DFT results

When the thermal ALD cycle MoF$_{6}$ → purge → SiCl$_{4}$ → purge → H$_{2}$ → purge for Mo$_{3}$Si on the Si-terminated (110) surface of Mo$_{3}$Si (doses: 10 Pa for 2 s then 100 Pa for 10 s then 100 Pa for 10 s, with 5 s purges) is calculated with a mean-field microkinetic model on RPBE//rev-vdW-DF2 (worse than guessing on published processes) (remark: this model missed its lab check; saturation is unsure, as dense layers rebuild the surface; no growth of Mo3Si; that may be false, as this functional puts deposition too far uphill; not yet steady), the net Mo atom uptake per ALD cycle at 100 °C is 0.00 atoms/nm² and the net Si atom uptake per ALD cycle at 100 °C is 0.00 atoms/nm².
We ran a mean-field microkinetic model on r2SCAN+rVV10//rev-vdW-DF2 (worse than guessing on published processes) on AB-type thermal ALD of Mo on the Mo(110) surface (A = MoO$_{2}$(acac)2, B = CH$_{3}$CH(CH$_{3}$)OH) (doses: 10 Pa for 2 s then 100 Pa for 10 s, with 5 s purges, acac: acetylacetonate) (remark: this model missed its lab check; the model has no sink for the precursor's carbon, so any that stays limits growth; no growth of Mo, with solid C favoured; that may be false, as this functional puts deposition too far uphill; not yet steady) and found that its net Mo atom uptake per ALD cycle at 100 °C is 0.00 atoms/nm².